Simulation summary

| Formula | Space group | System | Functional | Work function [eV] |
|---|---|---|---|---|
| intermetallic TaW6 | I4/mmm | (0 0 1) face, slab thickness = 11.1 Å | PBEsol | 4.23 |
| intermetallic ZrIrCu | Cmcm | (1 0 0) face, slab thickness = 8.4 Å | r2SCAN+SOC | 4.35 |